Calculated properties

Ga₂VO₄ in Imma, point defect Nb_{V}, site fraction 1/4 / HISS / total spin magnetic moment of the cell 0.111 μ_B / largest local spin magnetic moment μ_spin 2.378 μ_B
BeCs₄P₂ in R3̄m, point defect Va_{Cs}× (16-fold site), 28-atom supercell / WC (remark: doubtful) / total spin magnetic moment of the cell 0.000 μ_B / largest local spin magnetic moment μ_spin 0.000 μ_B
Zn₂Hg₂S₃Te in Pm, point defect Sb_{Te} (next to 3 Hg and 1 Zn), site fraction 1/4 / r2SCAN+D4 (remark: doubtful: the smearing may have much effect on the result) / total spin magnetic moment of the cell 0.000 μ_B / largest local spin magnetic moment μ_spin 0.000 μ_B
thortveitite-type In₂Si₂O₇, point defect Li_{In}, site fraction 1/6 / DFT (r2SCAN) / total spin magnetic moment of the cell 2 μ_B / largest local spin magnetic moment μ_spin 0.309 μ_B
NaCNS in Pnma, point defect Cl_{S}, site fraction 1/8 / AM05 / total spin magnetic moment of the cell 1.001 μ_B / largest local spin magnetic moment μ_spin 0.322 μ_B
B₄N₃P in Amm2, point defect Va_{P}×, 64-atom supercell / DFT (PBEsol) / total spin magnetic moment of the cell 1 μ_B / largest local spin magnetic moment μ_spin 0.105 μ_B
Ca2MnPd3As4 in P-4m2, Cd substituting for Ca, 1 in 8 / DFT (r2SCAN) (remark: doubtful) / total spin magnetic moment of the cell 15.15 μ_B
GeSi2 in P63/mmc, neutral Ge vacancy, 36-atom cell / hybrid DFT (HSE06) / total spin magnetic moment of the cell 2 μ_B / largest local spin magnetic moment μ_spin 0.191 μ_B
Sc₅RbTe₈ in C2/m, point defect Va_{Te}× (site 2 of 4), 28-atom supercell / DFT (r2SCAN) (remark: doubtful: the moment doesn't fit the electron count, so bands are partly filled on this k-mesh) / total spin magnetic moment of the cell 1.559 μ_B / largest local spin magnetic moment μ_spin 0.188 μ_B
BSF in P2₁/m, point defect Va_{B}×, 24-atom supercell / r2SCAN+D3(BJ) / total spin magnetic moment of the cell 1 μ_B / largest local spin magnetic moment μ_spin 0.211 μ_B
AlZn₂AgSe₄ in I4̄2m, point defect Ni_{Al}, site fraction 1/5 / r2SCAN+rVV10 / total spin magnetic moment of the cell 3 μ_B / largest local spin magnetic moment μ_spin 1.477 μ_B
rock-salt CdS in Fm-3m, Ti substituting for Cd, 1 in 27 / DFT (r2SCAN) (remark: doubtful: the moment doesn't fit the electron count, so bands are partly filled on this k-mesh) / total spin magnetic moment of the cell 1.25 μ_B / largest local spin magnetic moment μ_spin 1.058 μ_B